DFT results

Within harmonic transition-state theory on r²SCAN+rVV10//rev-vdW-DF2, the reaction AlH3F* + TaF4* → TaHF4* + AlH2F* on Al-terminated Al3Ta(110) (remark: the same calculation in rev-vdW-DF2 missed its lab check on barriers; the saddle is mainly another motion than the bond's breaking) is found to have a log10 of the forward rate constant in s⁻¹ at 200 °C, per site at unit coverages of 9.7, a log10 of the forward rate constant in s⁻¹ at 300 °C, per site at unit coverages of 10.4, a log10 of the forward rate constant in s⁻¹ at 400 °C, per site at unit coverages of 10.8 and a log10 of the backward rate constant in site⁻¹ s⁻¹ at 300 °C and unit coverages of 8.5.
the reaction SiClI3* → SiI3* + Cl* on Si-terminated tetragonal WSi2(112) was studied in harmonic transition-state theory on r²SCAN+rVV10//rev-vdW-DF2 (remark: the same calculation in rev-vdW-DF2 missed its lab check on barriers; an adsorbate has partly split), where its log10 of the forward rate constant in s⁻¹ at 200 °C equals 7.2, its log10 of the forward rate constant in s⁻¹ at 300 °C equals 8.2 and its log10 of the forward rate constant in s⁻¹ at 400 °C equals 8.8.
the formation of CH2CCHC* and adsorbed atomic carbon from CH2C(C)CHC* on ruthenium (0001) precovered with O at an areal density of 9.8 at./nm² (periodic surface cell of 1.02 square nanometres) was studied in harmonic transition-state theory on rev-vdW-DF2 (remark: this method missed its lab check on clean surfaces' barriers; the layer rearranges into a higher form than its reference, and a lower one may exist; the barrier may be too high, as the path starts above the reactants' lowest state), where its log10 of the forward rate constant in s⁻¹ at 200 °C equals -7.4, its log10 of the forward rate constant in s⁻¹ at 300 °C equals -3.8, its log10 of the forward rate constant in s⁻¹ at 400 °C equals -1.3 and its log10 of the backward rate constant in site⁻¹ s⁻¹ at 300 °C and unit coverages equals 4.7.
the reaction Ni(CH2CHCH2)(Cp)* + H* → Ni(Cp)* + CH3CHCH2* on Ni-terminated δ-Ni2Si(100) (axes b < a < c) was studied in harmonic transition-state theory on rev-vdW-DF2 (remark: this method missed its lab check on barriers; only an estimate, as no saddle converged), where its log10 of the forward rate constant in s⁻¹ at 200 °C, per site at unit coverages equals 5.0, its log10 of the forward rate constant in s⁻¹ at 300 °C, per site at unit coverages equals 6.5, its log10 of the forward rate constant in s⁻¹ at 400 °C, per site at unit coverages equals 7.5 and its log10 of the backward rate constant in site⁻¹ s⁻¹ at 300 °C and unit coverages equals 1.0.
Within harmonic transition-state theory on optB88-vdW//rev-vdW-DF2, the reaction Ir(CH2CHCHCH2)(Cp)* + O* → Ir(Cp)* + CH2CHCH(CH2)O* on Ir(111) (remark: the same calculation in rev-vdW-DF2 missed its lab check on barriers; the path may rise further; only an estimate, as no saddle converged) is found to have a log10 of the forward rate constant in s⁻¹ at 200 °C, per site at unit coverages of 4.8, a log10 of the forward rate constant in s⁻¹ at 300 °C, per site at unit coverages of 6.3, a log10 of the forward rate constant in s⁻¹ at 400 °C, per site at unit coverages of 7.3 and a log10 of the backward rate constant in site⁻¹ s⁻¹ at 300 °C and unit coverages of -16.7.
Within harmonic transition-state theory on RPBE//rev-vdW-DF2, the surface step TiI4* + AlCl2* → AlCl2I* + TiI3* on the aluminum-terminated (110) face of Al3Ti is found to have a log10 of the forward rate constant in s⁻¹ at 200 °C, per site at unit coverages of 7.8, a log10 of the forward rate constant in s⁻¹ at 300 °C, per site at unit coverages of 8.5, a log10 of the forward rate constant in s⁻¹ at 400 °C, per site at unit coverages of 9.1 and a log10 of the backward rate constant in site⁻¹ s⁻¹ at 300 °C and unit coverages of 7.0.
the reaction step Ta(NH2)F4(ad) → Ta(HF)(NH)F3(ad) over ε-TaN(10-11) with nitrogen termination was studied in harmonic transition-state theory on optB88-vdW//rev-vdW-DF2 (remark: the same calculation in rev-vdW-DF2 missed its lab check on barriers), where its log10 of the forward rate constant in s⁻¹ at 200 °C equals -2.9, its log10 of the forward rate constant in s⁻¹ at 300 °C equals 0.0, its log10 of the forward rate constant in s⁻¹ at 400 °C equals 2.1 and its log10 of the reverse rate constant in s⁻¹ at 300 °C equals 6.3.
Within harmonic transition-state theory on r²SCAN+rVV10//rev-vdW-DF2, the reaction Al(C2H5)3I* + ScI2* → Al(C2H5)2I* + Sc(C2H5)I2* on Al/Sc-terminated Al3Sc(111) (remark: the same calculation in rev-vdW-DF2 missed its lab check on barriers; the saddle is only one stage's, and another may be higher; DFT didn't follow the whole path) is found to have a log10 of the forward rate constant in s⁻¹ at 200 °C, per site at unit coverages of 7.8, a log10 of the forward rate constant in s⁻¹ at 300 °C, per site at unit coverages of 8.7 and a log10 of the forward rate constant in s⁻¹ at 400 °C, per site at unit coverages of 9.2.
Within harmonic transition-state theory on RPBE//rev-vdW-DF2, the elementary step WOCl* + * → WO* + Cl* on W(110) is found to have a log10 of the forward rate constant in s⁻¹ at 200 °C of 4.3, a log10 of the forward rate constant in s⁻¹ at 300 °C of 5.8, a log10 of the forward rate constant in s⁻¹ at 400 °C of 6.8 and a log10 of the backward rate constant in site⁻¹ s⁻¹ at 300 °C and unit coverages of 11.7.
Within harmonic transition-state theory on RPBE//rev-vdW-DF2, the reaction Mo(acac)* → Mo* + acac* on Mo(321) (acac: acetylacetonate) is found to have a log10 of the forward rate constant in s⁻¹ at 200 °C of 12.5, a log10 of the forward rate constant in s⁻¹ at 300 °C of 12.7, a log10 of the forward rate constant in s⁻¹ at 400 °C of 12.8 and a log10 of the backward rate constant in site⁻¹ s⁻¹ at 300 °C and unit coverages of 10.8.
Within harmonic transition-state theory on rev-vdW-DF2, Cl loss from SiBrCl2* to give SiBrCl* and Cl* on the Si-terminated (210) facet of TiSi (axis convention b < c < a) (remark: this method missed its lab check on barriers) is found to have a log10 of the forward rate constant in s⁻¹ at 200 °C of 11.4, a log10 of the forward rate constant in s⁻¹ at 300 °C of 11.6, a log10 of the forward rate constant in s⁻¹ at 400 °C of 11.8 and a log10 of the backward rate constant in site⁻¹ s⁻¹ at 300 °C and unit coverages of 9.9.
Within harmonic transition-state theory on RPBE//rev-vdW-DF2, the loss of one H atom from adsorbed CH3CH(CH3)NCCH3 to the Al/Ni-terminated NiAl(110) surface, leaving CH3CH(CH3)NCCH2* and H* is found to have a log10 of the forward rate constant in s⁻¹ at 200 °C of -2.5, a log10 of the forward rate constant in s⁻¹ at 300 °C of 0.0, a log10 of the forward rate constant in s⁻¹ at 400 °C of 1.8 and a log10 of the backward rate constant in site⁻¹ s⁻¹ at 300 °C and unit coverages of 5.3.
Within harmonic transition-state theory on r²SCAN+rVV10//rev-vdW-DF2, surface decomposition of CH2OH* to HCHO* + H* on the Si termination of TiSi2(111) in the C54 phase (remark: the same calculation in rev-vdW-DF2 missed its lab check on barriers) is found to have a log10 of the forward rate constant in s⁻¹ at 200 °C of 5.5, a log10 of the forward rate constant in s⁻¹ at 300 °C of 6.7, a log10 of the forward rate constant in s⁻¹ at 400 °C of 7.5 and a log10 of the backward rate constant in site⁻¹ s⁻¹ at 300 °C and unit coverages of 0.8.
Within harmonic transition-state theory on optB88-vdW//rev-vdW-DF2, CHNH_ad → CNH_ad + H_ad on RhSi(011) (MnP-type, Si-terminated, axes b < a < c) (remark: the same calculation in rev-vdW-DF2 missed its lab check on barriers) is found to have a log10 of the forward rate constant in s⁻¹ at 200 °C of 1.3, a log10 of the forward rate constant in s⁻¹ at 300 °C of 3.4, a log10 of the forward rate constant in s⁻¹ at 400 °C of 4.9 and a log10 of the backward rate constant in site⁻¹ s⁻¹ at 300 °C and unit coverages of 7.7.
Within harmonic transition-state theory on rev-vdW-DF2, the reaction CH2C(O)CHCHCHCH* + O* → CH2C(O)CHCCHCH* + OH* on the Rh(111) surface (remark: this method missed its lab check on barriers) is found to have a log10 of the forward rate constant in s⁻¹ at 200 °C, per site at unit coverages of -0.9, a log10 of the forward rate constant in s⁻¹ at 300 °C, per site at unit coverages of 1.6, a log10 of the forward rate constant in s⁻¹ at 400 °C, per site at unit coverages of 3.4 and a log10 of the backward rate constant in site⁻¹ s⁻¹ at 300 °C and unit coverages of 2.8.
the elementary step CH3C(CH2)OH* + * → CH3C(CH)OH* + H* on Ni(111) was studied in harmonic transition-state theory on rev-vdW-DF2 (remark: this method missed its lab check on barriers), where its log10 of the forward rate constant in s⁻¹ at 200 °C equals 8.4, its log10 of the forward rate constant in s⁻¹ at 300 °C equals 9.2, its log10 of the forward rate constant in s⁻¹ at 400 °C equals 9.8, its log10 of the backward rate constant in site⁻¹ s⁻¹ at 300 °C and unit coverages equals 6.6 and its log10 of the reactive sticking probability at 300 °C equals 0.0.
Within harmonic transition-state theory on RPBE//rev-vdW-DF2, dissociation of adsorbed SiH3OC(CH3)(CHC(CH3)(O)) into adsorbed acetylacetonate (acac) and adsorbed SiH3 on the Ni/Si-terminated (111) surface of NiSi (acac: acetylacetonate) (remark: a lower, chelated state may have been missed) is found to have a log10 of the forward rate constant in s⁻¹ at 200 °C of 8.0, a log10 of the forward rate constant in s⁻¹ at 300 °C of 8.7 and a log10 of the forward rate constant in s⁻¹ at 400 °C of 9.2.
SiH(a) → H(a) + Si(a) on the Mo3Si(110) surface terminated by Si was studied in harmonic transition-state theory on RPBE//rev-vdW-DF2, where its log10 of the forward rate constant in s⁻¹ at 200 °C equals 9.5, its log10 of the forward rate constant in s⁻¹ at 300 °C equals 10.1, its log10 of the forward rate constant in s⁻¹ at 400 °C equals 10.5 and its log10 of the backward rate constant in site⁻¹ s⁻¹ at 300 °C and unit coverages equals 11.4.
the reaction CF3C(O)2CHC(CF3)O* → hfac* + O* on Cu(111) (hfac: hexafluoroacetylacetonate) was studied in harmonic transition-state theory on r²SCAN+rVV10//rev-vdW-DF2 (remark: the same calculation in rev-vdW-DF2 missed its lab check on barriers), where its log10 of the forward rate constant in s⁻¹ at 200 °C equals 8.6, its log10 of the forward rate constant in s⁻¹ at 300 °C equals 9.5, its log10 of the forward rate constant in s⁻¹ at 400 °C equals 10.1 and its log10 of the backward rate constant in site⁻¹ s⁻¹ at 300 °C and unit coverages equals 10.0.
Within harmonic transition-state theory on optB88-vdW//rev-vdW-DF2, the reaction CH2NH2* → CHNH2* + H* on Si-terminated NiSi2(111) (remark: the same calculation in rev-vdW-DF2 missed its lab check on barriers) is found to have a log10 of the forward rate constant in s⁻¹ at 200 °C of 0.5, a log10 of the forward rate constant in s⁻¹ at 300 °C of 2.6, a log10 of the forward rate constant in s⁻¹ at 400 °C of 4.2 and a log10 of the backward rate constant in site⁻¹ s⁻¹ at 300 °C and unit coverages of 7.3.
Within harmonic transition-state theory on RPBE//rev-vdW-DF2, bond scission in CH3C(CH)CH3* yielding CH3C(CH)CH2* + H* on hexagonal MoSi2(10-11) terminated by Si atoms (remark: the barrier may be too low, as DFT didn't follow the whole path) is found to have a log10 of the forward rate constant in s⁻¹ at 200 °C of 2.9, a log10 of the forward rate constant in s⁻¹ at 300 °C of 4.7, a log10 of the forward rate constant in s⁻¹ at 400 °C of 5.9 and a log10 of the backward rate constant in site⁻¹ s⁻¹ at 300 °C and unit coverages of 2.8.
Within harmonic transition-state theory on r²SCAN+rVV10//rev-vdW-DF2, the reaction Ru(chd)* → Ru* + chd* on Al-terminated RuAl(100) precovered with 9.3 Al per nm² (1.07 nm² cell, chd: 1,3-cyclohexadiene) (remark: the same calculation in rev-vdW-DF2 missed its lab check on clean surfaces' barriers; only an estimate, as no saddle converged) is found to have a log10 of the forward rate constant in s⁻¹ at 200 °C of -9.6, a log10 of the forward rate constant in s⁻¹ at 300 °C of -5.5, a log10 of the forward rate constant in s⁻¹ at 400 °C of -2.6 and a log10 of the backward rate constant in site⁻¹ s⁻¹ at 300 °C and unit coverages of 2.9.
Within harmonic transition-state theory on rev-vdW-DF2, the reaction Ti(HN(CH3)2)N* → TiN* + HN(CH3)2* on N/Ti-terminated TiN(100) (remark: this method missed its lab check on barriers) is found to have a log10 of the forward rate constant in s⁻¹ at 200 °C of 4.2, a log10 of the forward rate constant in s⁻¹ at 300 °C of 5.6, a log10 of the forward rate constant in s⁻¹ at 400 °C of 6.5 and a log10 of the backward rate constant in site⁻¹ s⁻¹ at 300 °C and unit coverages of 9.0.
Within harmonic transition-state theory on rev-vdW-DF2, the reaction CH3CH2CH2* → CH3CH2CH* + H* on Al-terminated γ-TiAl(110) (remark: this method missed its lab check on barriers) is found to have a log10 of the forward rate constant in s⁻¹ at 200 °C of 6.8, a log10 of the forward rate constant in s⁻¹ at 300 °C of 7.7, a log10 of the forward rate constant in s⁻¹ at 400 °C of 8.4 and a log10 of the backward rate constant in site⁻¹ s⁻¹ at 300 °C and unit coverages of 2.5.
Within harmonic transition-state theory on optB88-vdW//rev-vdW-DF2, Al(CH3)2ClI* dissociation into Al(CH3)ClI* and CH3* on the Al-terminated θ-CuAl2(001) surface (remark: the same calculation in rev-vdW-DF2 missed its lab check on barriers) is found to have a log10 of the forward rate constant in s⁻¹ at 200 °C of 9.3, a log10 of the forward rate constant in s⁻¹ at 300 °C of 9.7, a log10 of the forward rate constant in s⁻¹ at 400 °C of 10.0 and a log10 of the backward rate constant in site⁻¹ s⁻¹ at 300 °C and unit coverages of 7.1.
Within harmonic transition-state theory on r²SCAN+rVV10//rev-vdW-DF2, the loss of one H atom from adsorbed CH3OH to the Al/Ir-terminated IrAl(110) surface, leaving CH2OH* and H* (remark: the same calculation in rev-vdW-DF2 missed its lab check on barriers) is found to have a log10 of the forward rate constant in s⁻¹ at 200 °C of 5.3, a log10 of the forward rate constant in s⁻¹ at 300 °C of 6.4, a log10 of the forward rate constant in s⁻¹ at 400 °C of 7.2, a log10 of the backward rate constant in site⁻¹ s⁻¹ at 300 °C and unit coverages of 2.3 and a log10 of the reactive sticking probability at 300 °C of -2.6.
MoNCl2* → MoNCl* + Cl* on the Mo/N-terminated β-Mo2N(001) surface was studied in harmonic transition-state theory on optB88-vdW//rev-vdW-DF2 (remark: the same calculation in rev-vdW-DF2 missed its lab check on barriers), where its log10 of the forward rate constant in s⁻¹ at 200 °C equals 8.9, its log10 of the forward rate constant in s⁻¹ at 300 °C equals 9.6, its log10 of the forward rate constant in s⁻¹ at 400 °C equals 10.1 and its log10 of the backward rate constant in site⁻¹ s⁻¹ at 300 °C and unit coverages equals 7.4.
Within harmonic transition-state theory on RPBE//rev-vdW-DF2, splitting of CH2NH* into CH2* + NH* on the mixed hafnium/nitrogen-terminated HfN(100) surface (remark: the program warned about an electronic state) is found to have a log10 of the forward rate constant in s⁻¹ at 200 °C of 0.6, a log10 of the forward rate constant in s⁻¹ at 300 °C of 2.8, a log10 of the forward rate constant in s⁻¹ at 400 °C of 4.4, a log10 of the backward rate constant in site⁻¹ s⁻¹ at 300 °C and unit coverages of 5.0 and a log10 of the reactive sticking probability at 300 °C of -1.6.
RhCl(PF3)2* + AlI3* → Rh(PF3)2* + AlClI3* on RhAl(110) (Al/Rh termination) was studied in harmonic transition-state theory on optB88-vdW//rev-vdW-DF2 (remark: the same calculation in rev-vdW-DF2 missed its lab check on barriers; only an estimate, as no saddle converged; further bonds break past the saddle), where its log10 of the forward rate constant in s⁻¹ at 200 °C, per site at unit coverages equals 9.2, its log10 of the forward rate constant in s⁻¹ at 300 °C, per site at unit coverages equals 9.8, its log10 of the forward rate constant in s⁻¹ at 400 °C, per site at unit coverages equals 10.2 and its log10 of the backward rate constant in site⁻¹ s⁻¹ at 300 °C and unit coverages equals 5.7.